DFT results

According to WC, a (11-20)-oriented rhombohedral AuCoLi2Mg4 surface (space group R-3m, #166) (6.8 Å film) has a work function Φ of 3.42 eV.
At the AM05 level, monoclinic B6CoMo6Ni (space group C2/m, #12) shows an average DOS within approximately ±0.4 eV of the Fermi level of 0.408 states/eV per atom.
According to PBE+D3(BJ), the Ag_Al^{×} defect in cubic AgAl3 (space group Pm-3m, #221) (32-atom cell) (remark: doubtful) has an average DOS within approximately ±0.4 eV of the Fermi level of 0.361 states/eV per atom.
At the LDA level, a (10-10) film of Pd (about 9 Å thick) shows an average DOS within approximately ±0.2 eV of the Fermi level of 1.657 states/eV per atom.
At the PBEsol level, HfNb3Ti2C6 (space group C2/m) shows an atomic volume of 10.9 Å³ per atom.
At the PBEsol level, a neutral C vacancy (site 1 of 3) in Ti5AlSiC3 (space group R3m) (40-atom cell, from the pure elements) shows a defect formation energy of 2.45 eV.
According to PBE, a (110)-oriented slab of BiPb (about 12 Å thick ({100} on the underlying cubic axes), with Zn for the outermost Pb) has a computed energy band gap of 0.00 eV.
According to r²SCAN+D4, a sheet of Bi2Sb2Se3Te3 (space group C2/m) (2 layers) has an electron affinity (EA) of 4.56 eV.
At the SevenNet-l3i5 (machine-learned potential) level, a (11-20)-oriented rhombohedral Pb2SSe surface (space group R-3m, #166) (4.3 Å film) shows a surface energy of 0.16 J/m^2.
According to PBEsol, rhombohedral Au3K2RbSb2 (space group R3m, #160) has a ΔE_f of -0.40 eV per atom.
According to rev-vdW-DF2, a (110)-oriented orthorhombic MoReS2Te2 surface (space group Imm2, #44) (15.3 Å film) has an average DOS within approximately ±0.2 eV of the Fermi level of 0.320 states/eV per atom.
At the PET-MAD-S 1.6+D3(BJ) (machine-learned potential) level, a (100)-oriented orthorhombic Cd2SSe surface (space group Pmn21, #31) (8.6 Å film) shows a surface energy of 0.51 J/m^2.
At the SevenNet-l3i5 (machine-learned potential) level, a (100)-oriented tetragonal FeLaSi surface (space group P4/nmm, #129) (10.1 Å film) shows a surface energy of 1.04 J/m^2.
According to r2SCAN, TaWCN (space group Pmm2) has a ΔE_f of -0.65 eV per atom.
According to rVV10, W2Ta2S3TeSe4 (space group P3m1) has a ΔE_f of -0.65 eV per atom.
At the PBEsol level, tetragonal CoCu2Ni (space group I-4m2, #119) shows an a-axis length of 3.529 Å, a c-axis length of 6.968 Å, a density ρ of 9.366 g/cc, an average nearest-neighbour interatomic distance of 2.479 Å and a shortest interatomic contact of 2.479 Å.
According to PBE+D3(BJ), a neutral N interstitial in MgCu4Sn (space group F-43m) (24-atom cell, from the pure elements) (remark: doubtful: it includes the strain energy of another functional's geometry) has a defect formation energy of 2.39 eV.
According to r²SCAN+SOC, the (010) surface of WMoGe2Si2 (space group Amm2) (4.6 Å film) has a work function Φ of 4.50 eV.
At the optB88-vdW level, HfZrSnSe6 (space group P312) (remark: doubtful: it includes the strain energy of another functional's geometry) shows a ΔE_f of -1.00 eV per atom.
According to PBEsol, Cu4OSe (space group P-43m) has a lowest zone-centre optic mode frequency (negative when imaginary) of -33.50 1/cm.
According to PBE+D3(BJ), a sheet of In4Se3S (space group Cm) (2 layers) has a m_e* of 0.17 m_e.
At the Stillinger-Weber (force field) level, monoclinic Cd6HgSe2Te8Zn3 (space group C2, #5) shows a Hill-averaged shear modulus G_H of 20.99 GPa, an E_VRH of 54.88 GPa, a Γ-point frequency of the computational cell's topmost phonon branch of 262.2 1/cm, a ΔE_mix vs. I-4m2 Cd3Hg2SeTe4 and I-4m2 Cd3Zn2SeTe4 of 0.809 meV atom⁻¹, a ν_H of 0.308 and an isotropic aggregate V_P of 3.535 km s⁻¹.
At the r2SCAN level, a (100)-oriented t-HfO2 surface (3.6 Å film) (remark: doubtful: it includes the strain energy of another functional's geometry) shows a surface energy of 1.14 J/m^2.
According to PBEsol, a freestanding sheet of Pt2SSe7Sn2 has a directionally averaged hole effective mass (harmonic mean) of 0.418 m_e and an E_mix (reference: SnPtS4 and SnPtSe4 sheets of the same type) of 5.069 meV atom⁻¹.
According to LDA, a neutral Te vacancy (site 1 of 3) in Zr2SeTe3 (space group P3m1) (24-atom cell) has an average DOS within approximately ±0.4 eV of the Fermi level of 0.529 states/eV per atom.
According to PET-OMat-S (machine-learned potential), a (0001)-oriented hcp Cu surface (6.2 Å film) has a surface energy of 1.41 J/m^2. Experimentally, Cu (Fm-3m) has a mean surface energy of 1.67 J/m².
At the PBE level, trigonal PtTe2 (space group P-3m1, #164) shows an average DOS within approximately ±0.2 eV of the Fermi level of 0.419 states/eV per atom.
At the LDA level, a (110)-oriented tetragonal Ir4Pt surface (space group I4/m, #87) (4.3 Å film) shows an average DOS within approximately ±0.2 eV of the Fermi level of 1.731 states/eV per atom.
According to PW91, a (101)-oriented tetragonal NiRuSi4 surface (space group P4/mmm, #123) (6.4 Å film) has a work function Φ of 4.93 eV.
According to PBEsol, tetragonal Cr2CuS4 (space group I41/amd, #141) has an a-axis length of 6.845 Å and a c-axis length of 9.681 Å.
According to PW91, a (010)-oriented monoclinic CaP4SrZn4 surface (space group C2/m, #12) (6.0 Å film) (remark: doubtful: it includes the strain energy of another functional's geometry) has a surface energy of 0.84 J/m^2.
According to HSE06@PBE, a (100)-oriented tetragonal AlAs2Ga2P surface (space group I-4m2, #119) (4.0 Å film) has an electron affinity (EA) of 3.41 eV.